{"formula": "Ta3Ge4Si2", "sg": "C2", "case": "(001) surface, 13.4 Å film", "xc": "GGA-PBEsol", "average nearest-neighbor distance [Å]": 2.594, "height difference between the highest and lowest nuclei in the film [Å]": 11.71, "separation of the closest pair of atoms [Å]": 2.549}
{"formula": "HfSSe", "sg": "C2/m, #12", "case": "2D form, 2 ML", "xc": "r2SCAN+D3(BJ)", "average nearest-neighbor distance [Å]": 2.573, "distance between the outermost atomic planes [Å]": 9.265, "average layer spacing d_avg [Å]": 6.093}
{"formula": "Mn2V2O7(110)", "sg": "C2/m, #12", "case": "15.0 Å thick film", "xc": "GGA-PBEsol", "average nearest-neighbor distance [Å]": 1.785, "height difference between the highest and lowest nuclei in the film [Å]": 14.23, "separation of the closest pair of atoms [Å]": 1.713}
{"formula": "Ni2GaBi(100)", "sg": "Pmn2_1, #31", "case": "6.1 Å thick film", "xc": "GGA-PBE", "average nearest-neighbor distance [Å]": 2.469, "height difference between the highest and lowest nuclei in the film [Å]": 4.632, "separation of the closest pair of atoms [Å]": 2.352}
{"formula": "MoPt2(001)", "sg": "Immm, #71", "case": "16.5 Å thick film", "xc": "GGA-PBEsol", "average nearest-neighbor distance [Å]": 2.696, "height difference between the highest and lowest nuclei in the film [Å]": 14.96, "separation of the closest pair of atoms [Å]": 2.667}
{"formula": "Sb2Se3", "sg": "Pnma, #62", "case": "2D form, 2 ML", "xc": "PBE+D3(BJ)", "average nearest-neighbor distance [Å]": 2.676, "distance between the outermost atomic planes [Å]": 11.24, "average layer spacing d_avg [Å]": 5.968}
{"formula": "LiAlF4(110)", "sg": "P-43m, #215", "case": "5.9 Å thick film", "xc": "GGA-PBEsol", "average nearest-neighbor distance [Å]": 1.711, "height difference between the highest and lowest nuclei in the film [Å]": 5.867, "separation of the closest pair of atoms [Å]": 1.657}
{"formula": "Mg2PCl(11-20)", "sg": "P3m1, #156", "case": "7.9 Å thick film", "xc": "GGA-PBE", "average nearest-neighbor distance [Å]": 2.482, "height difference between the highest and lowest nuclei in the film [Å]": 6.981, "separation of the closest pair of atoms [Å]": 2.448}
{"formula": "L21 TiCo2Mn(110)", "case": "6.2 Å thick film", "xc": "GGA-PBE", "remark": "doubtful", "average nearest-neighbor distance [Å]": 2.462, "height difference between the highest and lowest nuclei in the film [Å]": 4.243, "separation of the closest pair of atoms [Å]": 2.401}
{"formula": "SrCdF4(11-20)", "sg": "R-3m, #166", "case": "7.9 Å thick film", "xc": "GGA-PBEsol", "average nearest-neighbor distance [Å]": 2.301, "height difference between the highest and lowest nuclei in the film [Å]": 6.067, "separation of the closest pair of atoms [Å]": 2.242}
{"formula": "Cr3GeN(100)", "sg": "P-42_1m, #113", "case": "7.9 Å thick film", "xc": "GGA-PBE", "remark": "doubtful", "average nearest-neighbor distance [Å]": 1.993, "height difference between the highest and lowest nuclei in the film [Å]": 6.617, "separation of the closest pair of atoms [Å]": 1.798}
{"formula": "AlN(10-10)", "case": "13.5 Å thick film", "xc": "GGA-PBEsol", "average nearest-neighbor distance [Å]": 1.850, "height difference between the highest and lowest nuclei in the film [Å]": 11.60, "separation of the closest pair of atoms [Å]": 1.768}
{"formula": "TaN", "case": "(11-20)-oriented film, thickness ≈ 9 Å, V substituted for the outermost Ta", "xc": "GGA-PBEsol", "average nearest-neighbor distance [Å]": 2.098, "distance between the outermost atomic planes [Å]": 6.906, "minimum distance d_min from a substitution site to any atom in the rest of the slab [Å]": 1.958}
{"formula": "PbCdSTe(11-20)", "sg": "R3m, #160", "case": "4.3 Å thick film", "xc": "GGA-PBE", "average nearest-neighbor distance [Å]": 2.613, "height difference between the highest and lowest nuclei in the film [Å]": 2.856, "separation of the closest pair of atoms [Å]": 2.481}
{"formula": "SnGeTeSe3", "case": "2D form", "xc": "GGA-PBE", "average nearest-neighbor distance [Å]": 2.682, "distance between the outermost atomic planes [Å]": 3.373, "cell parameter a [Å]": 3.745, "lattice parameter b [Å]": 6.711, "average distance from Se to its 3 nearest neighbors [Å]": 2.683, "average distance from Te to its 3 nearest neighbors [Å]": 2.888}
{"formula": "GaAlN2", "sg": "P4/mmm", "case": "(110) surface, 18.6 Å film", "xc": "GGA-PBEsol", "average nearest-neighbor distance [Å]": 2.058, "height difference between the highest and lowest nuclei in the film [Å]": 16.73, "separation of the closest pair of atoms [Å]": 1.991}
{"formula": "Ti3CN2", "sg": "P-3m1", "case": "(10-10) surface, 7.8 Å film", "xc": "GGA-PBEsol", "average nearest-neighbor distance [Å]": 1.971, "height difference between the highest and lowest nuclei in the film [Å]": 6.544, "separation of the closest pair of atoms [Å]": 1.885}
{"formula": "Nb3CN2(100)", "sg": "C2/m, #12", "case": "4.7 Å thick film", "xc": "GGA-PBEsol", "average nearest-neighbor distance [Å]": 2.087, "height difference between the highest and lowest nuclei in the film [Å]": 3.181, "separation of the closest pair of atoms [Å]": 2.079}
{"formula": "HfZrO4", "sg": "Pc", "case": "(010) surface, 15.0 Å film", "xc": "LDA", "average nearest-neighbor distance [Å]": 2.049, "height difference between the highest and lowest nuclei in the film [Å]": 14.18, "separation of the closest pair of atoms [Å]": 1.952}
{"formula": "HfZr2CN2(10-10)", "sg": "P-3m1, #164", "case": "8.4 Å thick film", "xc": "GGA-PBEsol", "average nearest-neighbor distance [Å]": 2.137, "height difference between the highest and lowest nuclei in the film [Å]": 7.109, "separation of the closest pair of atoms [Å]": 2.017}
{"formula": "RhSi(001)", "sg": "P2_1/c, #14", "case": "7.7 Å thick film", "xc": "GGA-PBE", "average nearest-neighbor distance [Å]": 2.415, "height difference between the highest and lowest nuclei in the film [Å]": 5.661, "separation of the closest pair of atoms [Å]": 2.394}
{"formula": "Zn5S3Se2(11-20)", "sg": "R3m, #160", "case": "7.7 Å thick film", "xc": "GGA-PBEsol", "average nearest-neighbor distance [Å]": 2.293, "height difference between the highest and lowest nuclei in the film [Å]": 6.345, "separation of the closest pair of atoms [Å]": 2.240}
{"formula": "TaWO4(010)", "sg": "Cmmm, #65", "case": "3.6 Å thick film", "xc": "GGA-PBE", "average nearest-neighbor distance [Å]": 1.977, "height difference between the highest and lowest nuclei in the film [Å]": 2.642, "separation of the closest pair of atoms [Å]": 1.919}
{"formula": "CuIn2PS2", "sg": "I-4m2", "case": "(100) surface, 6.0 Å film", "xc": "GGA-PBEsol", "average nearest-neighbor distance [Å]": 2.375, "height difference between the highest and lowest nuclei in the film [Å]": 4.622, "separation of the closest pair of atoms [Å]": 2.229}
{"formula": "BiSbS2I2", "sg": "Pmc2_1, #26", "case": "2D form, 2 ML", "xc": "PBE+D3(BJ)", "average nearest-neighbor distance [Å]": 2.758, "distance between the outermost atomic planes [Å]": 21.59, "average layer spacing d_avg [Å]": 10.10}
{"formula": "TiNiSi4(11-20)", "sg": "R-3m, #166", "case": "7.3 Å thick film", "xc": "GGA-PBEsol", "average nearest-neighbor distance [Å]": 2.326, "height difference between the highest and lowest nuclei in the film [Å]": 5.518, "separation of the closest pair of atoms [Å]": 2.262}
{"formula": "La4BiSb(100)", "sg": "I4mm, #107", "case": "7.0 Å thick film", "xc": "GGA-PBE", "average nearest-neighbor distance [Å]": 3.320, "height difference between the highest and lowest nuclei in the film [Å]": 5.895, "separation of the closest pair of atoms [Å]": 3.242}
{"formula": "IrPtCoAl3(110)", "sg": "P4mm, #99", "case": "8.1 Å thick film", "xc": "GGA-PBEsol", "average nearest-neighbor distance [Å]": 2.503, "height difference between the highest and lowest nuclei in the film [Å]": 6.377, "separation of the closest pair of atoms [Å]": 2.371}
{"formula": "MgHg2", "sg": "I4/mmm", "case": "(110) surface, 13.8 Å film", "xc": "GGA-PBE", "average nearest-neighbor distance [Å]": 2.977, "height difference between the highest and lowest nuclei in the film [Å]": 11.44, "separation of the closest pair of atoms [Å]": 2.965}
{"formula": "ZrTe2", "sg": "P-3m1, #164", "case": "2D form, 2 ML", "xc": "PBE+D3(BJ)", "average nearest-neighbor distance [Å]": 2.891, "distance between the outermost atomic planes [Å]": 10.27, "average layer spacing d_avg [Å]": 6.603}
{"formula": "Y2O3", "sg": "R-3c", "case": "(0001) surface, 5.1 Å film", "xc": "GGA-PBE", "average nearest-neighbor distance [Å]": 2.112, "height difference between the highest and lowest nuclei in the film [Å]": 3.742, "separation of the closest pair of atoms [Å]": 2.071}
{"formula": "B2 HfRu", "sg": "Pm-3m", "case": "(110) surface, 9.1 Å film", "xc": "GGA-PBEsol", "average nearest-neighbor distance [Å]": 2.703, "height difference between the highest and lowest nuclei in the film [Å]": 6.793, "separation of the closest pair of atoms [Å]": 2.639}